First-principles data

IrPTe [Pbca, orthorhombic] by r2SCAN => mean Bader basin volume V_Bader of Ir 18.5 Å^3, mean Bader basin volume V_Bader of P 15.8 Å^3, mean Bader basin volume V_Bader of Te 22.5 Å^3
Co3Ga4Ni [P4/mmm, tetragonal] by r2SCAN => mean Bader basin volume V_Bader of Co 12.0 Å^3, mean Bader basin volume V_Bader of Ni 12.0 Å^3, mean Bader basin volume V_Bader of Ga 11.6 Å^3
Cu2Li2PuS4 [C2/m, monoclinic] by r2SCAN => mean Bader basin volume V_Bader of Li 4.3 Å^3, mean Bader basin volume V_Bader of Cu 13.0 Å^3, mean Bader basin volume V_Bader of Pu 18.2 Å^3, mean Bader basin volume V_Bader of S 28.6 Å^3
Al2Sc2Zn [P4/mbm, tetragonal] by r2SCAN => mean Bader basin volume V_Bader of Sc 13.0 Å^3, mean Bader basin volume V_Bader of Zn 26.6 Å^3, mean Bader basin volume V_Bader of Al 21.2 Å^3
BiGaMn2S6 [P2_1/m, monoclinic] by r2SCAN => mean Bader basin volume V_Bader of Bi 22.8 Å^3, mean Bader basin volume V_Bader of Mn 10.3 Å^3, mean Bader basin volume V_Bader of Ga 12.6 Å^3, mean Bader basin volume V_Bader of S 26.1 Å^3
GaPd5Y [P4/mmm, tetragonal] by r2SCAN => mean Bader basin volume V_Bader of Y 13.2 Å^3, mean Bader basin volume V_Bader of Pd 18.6 Å^3, mean Bader basin volume V_Bader of Ga 11.6 Å^3
I6KRb5 [C2/m, monoclinic] by r²SCAN+rVV10 => mean Bader basin volume V_Bader of Rb 30.6 Å^3, mean Bader basin volume V_Bader of K 23.8 Å^3, mean Bader basin volume V_Bader of I 64.4 Å^3
AuPd2Y6 [Immm, orthorhombic] by r2SCAN => mean Bader basin volume V_Bader of Y 21.3 Å^3, mean Bader basin volume V_Bader of Pd 31.3 Å^3, mean Bader basin volume V_Bader of Au 42.4 Å^3
TaRuSi [Pnma] by r2SCAN => mean Bader basin volume V_Bader of Ta 13.8 Å^3, mean Bader basin volume V_Bader of Ru 17.2 Å^3, mean Bader basin volume V_Bader of Si 12.8 Å^3
Au3Mg4Pd [R-3m, rhombohedral] by r2SCAN => mean Bader basin volume V_Bader of Mg 5.6 Å^3, mean Bader basin volume V_Bader of Pd 25.6 Å^3, mean Bader basin volume V_Bader of Au 29.4 Å^3
Ca2LiSe4Y [P2/m, monoclinic] by r2SCAN => mean Bader basin volume V_Bader of Li 4.2 Å^3, mean Bader basin volume V_Bader of Ca 13.7 Å^3, mean Bader basin volume V_Bader of Y 15.2 Å^3, mean Bader basin volume V_Bader of Se 37.7 Å^3
CaGa2Pd2Sc [P-3m1, trigonal] by r2SCAN => mean Bader basin volume V_Bader of Ca 14.6 Å^3, mean Bader basin volume V_Bader of Sc 10.9 Å^3, mean Bader basin volume V_Bader of Pd 25.6 Å^3, mean Bader basin volume V_Bader of Ga 20.1 Å^3
CoSc2O4 [Fd-3m] by r²SCAN+U => mean Bader basin volume V_Bader of Co 11.9 Å^3, mean Bader basin volume V_Bader of Sc 8.2 Å^3, mean Bader basin volume V_Bader of O 13.8 Å^3
FeSiU [Pnma, orthorhombic] by r2SCAN => mean Bader basin volume V_Bader of U 20.0 Å^3, mean Bader basin volume V_Bader of Fe 13.0 Å^3, mean Bader basin volume V_Bader of Si 16.7 Å^3
CuSn6Sr2 [Amm2, orthorhombic] by r2SCAN => mean Bader basin volume V_Bader of Sr 20.3 Å^3, mean Bader basin volume V_Bader of Cu 18.3 Å^3, mean Bader basin volume V_Bader of Sn 32.7 Å^3
Cs2H2Pd [Pnnm, orthorhombic] by r²SCAN+rVV10 => mean Bader basin volume V_Bader of Cs 40.6 Å^3, mean Bader basin volume V_Bader of Pd 36.8 Å^3, mean Bader basin volume V_Bader of H 12.1 Å^3
InRu6Ta5 [P2/m, monoclinic] by r2SCAN => mean Bader basin volume V_Bader of Ta 13.4 Å^3, mean Bader basin volume V_Bader of Ru 18.0 Å^3, mean Bader basin volume V_Bader of In 15.0 Å^3
Au5Mg4Y [P4/mmm, tetragonal] by r2SCAN => mean Bader basin volume V_Bader of Y 14.8 Å^3, mean Bader basin volume V_Bader of Mg 5.8 Å^3, mean Bader basin volume V_Bader of Au 29.6 Å^3
CaNSr [R3m, rhombohedral] by r²SCAN+rVV10 => mean Bader basin volume V_Bader of Sr 27.8 Å^3, mean Bader basin volume V_Bader of Ca 28.9 Å^3, mean Bader basin volume V_Bader of N 22.3 Å^3
Rb2Se6UY2 [C2/m, monoclinic] by r²SCAN+rVV10 => mean Bader basin volume V_Bader of Rb 29.2 Å^3, mean Bader basin volume V_Bader of Y 15.3 Å^3, mean Bader basin volume V_Bader of U 20.8 Å^3, mean Bader basin volume V_Bader of Se 39.2 Å^3
CoK5O2Te [P4/mmm, tetragonal] by r²SCAN+rVV10 => mean Bader basin volume V_Bader of K 23.1 Å^3, mean Bader basin volume V_Bader of Co 34.0 Å^3, mean Bader basin volume V_Bader of O 17.7 Å^3, mean Bader basin volume V_Bader of Te 62.7 Å^3
HfNb6Ta [Amm2, orthorhombic] by r2SCAN => mean Bader basin volume V_Bader of Hf 16.2 Å^3, mean Bader basin volume V_Bader of Ta 20.3 Å^3, mean Bader basin volume V_Bader of Nb 18.6 Å^3
B2Co5Mg2Ti [P4/mbm, tetragonal] by r2SCAN => mean Bader basin volume V_Bader of Mg 5.0 Å^3, mean Bader basin volume V_Bader of Ti 9.5 Å^3, mean Bader basin volume V_Bader of Co 14.3 Å^3, mean Bader basin volume V_Bader of B 8.4 Å^3
SSe2Zn3 [Cc, monoclinic] by r2SCAN => mean Bader basin volume V_Bader of Zn 14.1 Å^3, mean Bader basin volume V_Bader of Se 30.3 Å^3, mean Bader basin volume V_Bader of S 26.8 Å^3
cadmium metavanadate [Pbcn, orthorhombic] by r2SCAN => mean Bader basin volume V_Bader of Cd 13.5 Å^3, mean Bader basin volume V_Bader of V 6.5 Å^3, mean Bader basin volume V_Bader of O 12.2 Å^3
Au5La6Zn [Immm, orthorhombic] by r2SCAN => mean Bader basin volume V_Bader of La 23.2 Å^3, mean Bader basin volume V_Bader of Au 31.5 Å^3, mean Bader basin volume V_Bader of Zn 25.4 Å^3
Ba3Pd2Ag2Zn4 [P-3m1] by r2SCAN => mean Bader basin volume V_Bader of Ba 28.5 Å^3, mean Bader basin volume V_Bader of Pd 30.4 Å^3, mean Bader basin volume V_Bader of Ag 28.8 Å^3, mean Bader basin volume V_Bader of Zn 21.8 Å^3
La8RhIn2 [C2/m] by r2SCAN => mean Bader basin volume V_Bader of La 29.5 Å^3, mean Bader basin volume V_Bader of Rh 31.9 Å^3, mean Bader basin volume V_Bader of In 40.1 Å^3
ZrMnCo2Ir2Al2 [P-4m2] by r2SCAN => mean Bader basin volume V_Bader of Zr 11.7 Å^3, mean Bader basin volume V_Bader of Mn 10.1 Å^3, mean Bader basin volume V_Bader of Co 13.9 Å^3, mean Bader basin volume V_Bader of Ir 24.9 Å^3, mean Bader basin volume V_Bader of Al 5.9 Å^3
Cs2MnSe4V [Fddd, orthorhombic] by r²SCAN+rVV10 => mean Bader basin volume V_Bader of Cs 38.9 Å^3, mean Bader basin volume V_Bader of Mn 14.7 Å^3, mean Bader basin volume V_Bader of V 11.1 Å^3, mean Bader basin volume V_Bader of Se 40.2 Å^3
K2AuVS4 [Fddd] by r²SCAN+rVV10 => mean Bader basin volume V_Bader of K 22.4 Å^3, mean Bader basin volume V_Bader of Au 24.5 Å^3, mean Bader basin volume V_Bader of V 9.4 Å^3, mean Bader basin volume V_Bader of S 31.0 Å^3
Br2Cl6Na [C2/c, monoclinic] by r²SCAN+rVV10 => mean Bader basin volume V_Bader of Na 9.5 Å^3, mean Bader basin volume V_Bader of Br 31.0 Å^3, mean Bader basin volume V_Bader of Cl 30.6 Å^3